First-principles data

Task: estimate the r²SCAN+rVV10 result for cubic lead cadmium telluride (Pb₃CdTe₄) (space group No. 221).
Answer: net magnetization 0.00 μB/atom

Task: estimate the r2SCAN meta-GGA result for orthorhombic ThTeO₅ (space group No. 71).
Answer: CBM effective mass 0.43 m₀

Q: What does r2SCAN meta-GGA give for orthorhombic rubidium sodium magnesium fluoride (RbNa₃Mg₄F₁₂) (space group No. 63)?
A: The volume per atom is 11.9 Å³/atom.

Task: estimate the DFT (PBE) result for hexagonal PdBe₃ intermetallic (space group No. 194).
Answer: formation energy from the elements -0.31 eV/atom